orthorhombic ZnCaSrPAs (No. 36) was studied in r2SCAN, where its lattice constant a equals 4.222 angstrom, its b equals 16.57 angstrom and its unit cell dimension c equals 6.878 angstrom.